ZnGaAlSe₄ (space group I4̄) by r2SCAN => avg. on-site spring constant k of Zn 99 N/m, avg. on-site spring constant k of Ga 153 N/m, avg. on-site spring constant k of Al 167 N/m, avg. on-site spring constant k of Se 135 N/m
HSO3F (space group P212121) by r2SCAN and r2SCAN+rVV10 => highest longitudinal-optic (LO) polar mode frequency 3104 cm-1
ZnIn₂TeSe₃ (space group P1) by r2SCAN (remark: signs depend on the cell's orientation) => second-order NLO tensor element d33 -4.40 pm/V, second-order NLO tensor element d23 -4.15 pm/V, second-order NLO tensor element d11 -1.82 pm/V, second-order NLO tensor element d12 0.30 pm/V
Li₇Ge₂ (space group Cmmm) by HSE06 + SOC => intrinsic σ/τ along c at 300 K 290 ×10¹⁸ per Ω m s, intrinsic σ/τ along c at 600 K 290 ×10¹⁸ per Ω m s, intrinsic σ/τ along c at 900 K 290 ×10¹⁸ per Ω m s
LiSr₂Fe₂N₃ (space group C2/c), 300 K by r2SCAN => lattice contribution to the thermal conductivity along a within one grain of size 100 nm 4.4 W m⁻¹ K⁻¹, κ_L ∥ b (within one 100 nm grain) 3.4 W m⁻¹ K⁻¹, c-axis lattice thermal conductivity of a single 100 nm grain 3.9 W m⁻¹ K⁻¹
NdPd₂Si (space group Pnma) by r2SCAN => total e–ph coupling constant 0.47, share of the total EPC constant due to the three lowest-frequency phonon branches 20 %, critical temperature for superconductivity with the 4f electrons treated as nonmagnetic 0.61 K, superconducting critical temperature T_c in anisotropic theory with 4f magnetism ignored 0.68 K, critical temperature T_c from McMillan's formula with 4f magnetism ignored 0.72 K, Allen–Dynes T_c neglecting 4f magnetic moments 0.73 K
KSrAsO₄·8H₂O (space group I4₁md) by r2SCAN => centre of the most intense infrared absorption band 3334 cm-1, intensity of the strongest infrared line 5978 km/mol, IR intensity summed over all modes 29895 km/mol, highest longitudinal-optic (LO) polar mode frequency 3547 cm-1
Zn₂GaCr₃Te₈ (space group R3̄m), 300 K by r2SCAN+rVV10 => frequency below which phonons contribute 50% of κ_L in 100 nm grains 46 cm-1, frequency below which phonons contribute 90% of κ_L in 100 nm grains 98 cm-1